compound & symmetry & case & functional & work function [eV] \\
\hline
Ga$_{7}$Hf$_{10}$(11$\bar{2}$2) & P$\bar{3}$1m & - & r2SCAN & 4.07 \\
GaFe$_{3}$Mn(112) & P2$_{1}$/m & - & r2SCAN & 4.49 \\
diiron carbide(210) & Pnnm & - & r2SCAN & 4.78 \\
MoPt2-type Pt$_{2}$W(101) & - & - & PBEsol & 5.38 \\
Al$_{4}$PtRu$_{2}$(110) & I4/mmm & - & r2SCAN & 4.78 \\
Cu$_{3}$Ac(011) & Pnma & - & r2SCAN+rVV10 & 2.48 \\
Ni$_{3}$Hf(10$\bar{1}$3) & P6$_{3}$/mmc & spin polarisation off & r2SCAN & 4.32 \\
Mg13Hg4Al12 & I-43m & (100) surface & r2SCAN & 4.06 \\